Zr on Ti's site in amorphous Ti47N33O20, mean over sites; DFT (r2SCAN) (remark: a learned potential made the glass); Zr Bader charge 1.93 e; V_Bader(Zr) 11.5 Å³; Zr magnetic moment 0 μ_B; shortest Zr–X distance (X = any atom) 2.13 angstrom
substitutional Zr on the W site in amorphous WSi2, averaged over sites; DFT (r2SCAN) (remark: a learned potential made the glass); Zr Bader charge 1.37 e; V_Bader(Zr) 12.8 Å³; Zr magnetic moment 0 μ_B; shortest Zr–X distance (X = any atom) 2.60 angstrom
monoclinic ZrO2, Nb_Zr–Hf_Zr, q = +1; DFT (r2SCAN); Bader partial charge q on one zirconium atom lying 3.0 Å from the defect center 2.67 e; Bader partial charge q on one oxygen atom lying 3.2 Å from the defect center -1.30 e; Bader partial charge q on one zirconium atom lying 3.7 Å from the defect center 2.67 e; Bader partial charge q on one oxygen atom lying 3.8 Å from the defect center -1.22 e; 2-atom average of the O net atomic charge (Bader) at 3.9 Å from the defect center -1.33 e; Bader partial charge q on one oxygen atom lying 4.0 Å from the defect center -1.32 e
HfC (Fm-3m), Zr migration by the vacancy mechanism, on Hf's site, paired with a vacancy of Hf; DFT (r2SCAN); QB(Zr, TS) from Bader charge analysis 2.02 e; μ(Zr) at the transition state 0 μ_B; relaxation volume at the saddle point 7.0 Å³; minimum Zr-C distance at the transition state 2.29 angstrom
bare, unpassivated NiSi(010) (space group No. 62, Pnma setting, b shortest), Zr atom (bonded to 4 N, and to Ni and Si of the surface) of intact adsorbed Zr(NMe2)4, areal coverage of 0.44 per square nanometer; r2SCAN on r2SCAN+rVV10 geometries (remark: the thin slab distorts; the surface is metastable, as it has a lower form; partly dissociated, with a bond stretched by over 18%); Bader charge on Zr in the ground state 2.23 e; Bader charge on core-ionised Zr, counting the hole's positive charge 1.90 e; increase in the adsorbate's Bader electron population with the core hole (an overestimate of the charge transfer) 1.04
α-quartz SiO2 (P3221), Zr on Si's site next to interstitial Cu, charge +1, atom: Zr with 4 O at 1.91 to 2.00 Å, part of the defect; DFT (r2SCAN); ground-state Bader charge of Zr 2.61 e
palladium silicide Pd2Si (P-62m), Zr_Si center, lowest-energy inequivalent site; DFT (r2SCAN); net Bader charge of zirconium 1.78 e; local magnetic moment on Zr 0 μ_B; relaxation volume ΔV_rel 12.4 Å³; minimum Zr-Pd distance 2.62 angstrom; minimum Zr-Si distance 3.09 angstrom
Ta5N6 (P63/mcm), Zr migration by the interstitial mechanism; DFT (r2SCAN); QB(Zr, TS) from Bader charge analysis 1.88 e; μ(Zr) at the transition state 0 μ_B; relaxation volume at the saddle point 20.2 Å³; minimum Zr-N distance at the transition state 1.99 angstrom